Simulation summary

gas-phase dissociative electron attachment e⁻ + MoOCl(OtBu) → MoOCl⁻ + OtBu by ωB97M-V//ωB97X-D3(BJ) (remark: not checked against measurements; a ground state's spin is unsure) -> thermodynamic threshold (T = 0 K) 2.71 eV
gas-phase dissociative ionization e⁻ + AlCl3(PMe3) → AlCl2(PMe3) + Cl⁺ + 2 e⁻ by PBE0-D3(BJ)//ωB97X-D3(BJ) (remark: not checked against measurements) -> thermodynamic threshold (T = 0 K) 18.14 eV
dissociative electron attachment to gas-phase Co(O)H₂ yielding O⁻ and CoH₂ by PBE0-D3(BJ)//ωB97X-D3(BJ) (remark: not checked against measurements; the double hybrid and the other functionals disagree; a species has a lower, rearranged form; the neutral has a lower form) -> thermodynamic threshold (T = 0 K) 1.39 eV
neutral loss of NH₂ on electron ionization of gaseous Ti(NH₂)₃ (products: Ti(NH₂)₂⁺ + NH₂ + 2 e⁻) by r2SCAN-D4//ωB97X-D3(BJ) (remark: not checked against measurements) -> thermodynamic threshold (T = 0 K) 10.37 eV
the gas-phase dissociative ionization e⁻ + ZnCl2(AsH3) → ZnCl(AsH3) + Cl⁺ + 2 e⁻ by CCSD(T)//ωB97X-D3(BJ) (remark: not checked against measurements) -> thermodynamic threshold (T = 0 K) 17.46 eV
gas-phase electron-impact dissociative ionization Sn(OAc) + e⁻ → Sn⁺ + OAc + 2e⁻ by B2GP-PLYP-D3(BJ)//ωB97X-D3(BJ) (remark: not checked against measurements) -> thermodynamic threshold (T = 0 K) 11.12 eV
gas-phase dissociative ionization e⁻ + AlCl3(NMe3) → AlCl3⁺ + NMe3 + 2 e⁻ by B2GP-PLYP-D3(BJ)//ωB97X-D3(BJ) (remark: not checked against measurements) -> thermodynamic threshold (T = 0 K) 13.32 eV
gas-phase dissociative electron attachment e⁻ + AcOtBu → OtBu + CH3CO⁻, parent molecule: tert-butyl acetate by r2SCAN-D4//ωB97X-D3(BJ) (remark: not checked against measurements) -> thermodynamic threshold (T = 0 K) 3.72 eV